Computed values

BLYP run on orthorhombic Ag₂AsSe₃ in Imm2, (010) slab, 18.0 Å film (remark: doubtful: it includes the strain energy of another functional's geometry) finished: surface energy σ = 0.18 J m-2
r2SCAN+rVV10 run on Sb4Se3Te3 in Immm (remark: doubtful: it includes the strain energy of another functional's geometry) finished: formation energy = 0.00 eV per atom